Calculated properties

When In3Al2P5 (R3m) is calculated with PBE, the K0 is 68 GPa.
When LiCuI2 (Pmn21) is calculated with PET-OMAD-S (machine-learned potential), the K0 is 26 GPa.
We ran MEAM (force field) on Co₇Mn (P4/mmm) and found that its K0 is 192 GPa.
We ran MACE-MPA-0 (machine-learned potential) on GdGa2AlO6 (Cm) and found that its K0 is 123 GPa.
We ran rVV10 on SnTe (R-3m) (on the lattice of GeTe) and found that its K0 is 70 GPa. As measured, unstrained SnTe (NaCl type, Fm-3m) has a bulk modulus of 42 GPa (mean cation polyhedral modulus, equals crystal's by symmetry).
We ran PET-MAD-S 1.6 (machine-learned potential) on Al₂Sc₃InN₆ (P3m1) and found that its K0 is 160 GPa.
We ran PBEsol on B₃Al₂P₃As₂ (Imm2) and found that its K0 is 116 GPa.
We ran PET-OMat-S (machine-learned potential) on Al₂FeMn (P4/mmm) and found that its K0 is 152 GPa.
We ran MACE-MPA-0 (machine-learned potential) on 2H-silicon carbide and found that its K0 is 218 GPa. Experiment gives SiC (phase not stated) a bulk modulus of 214 GPa (polycrystal, ultrasonic).
When CaBaO₂ (P6̄m2) is calculated with PBE, the K0 is 78 GPa.
When Fe₃CoB₄ (Pm) is calculated with MACE-MPA-0 (machine-learned potential), the K0 is 256 GPa.
When LiBiCl4 (C2/m) is calculated with optB88-vdW, the K0 is 24 GPa.
We ran PET-OMat-S (machine-learned potential) on MgGeSSe (R3m) and found that its K0 is 55 GPa.
We ran LDA on AlCr₃N (Pm3̄m) and found that its K0 is 279 GPa.
We ran MACE-MPA-0+D3(BJ) (machine-learned potential) on HfZr₂SiO₈ (I4̄) and found that its K0 is 214 GPa.
We ran PBEsol on barium titanate (Pm3̄m) (same cell size and shape as BaTaO₃) and found that its K0 is 126 GPa. In experiments on unstrained BaTiO3 (cubic perovskite, Pm-3m), the bulk modulus is 200 GPa.